Simulation summary

According to r2SCAN, orthorhombic Co₂Sc₃Si₂ in Pbcm has a zz component of the Co electric-field-gradient tensor in its principal axis system of 4.86 ×10²¹ V/m², a (Vxx − Vyy)/Vzz at the Co site of 0.35, a modulus of the cobalt nuclear quadrupole coupling e²Qq/h of 49.4 MHz and a highest NQR transition frequency for Co of 10.4 MHz.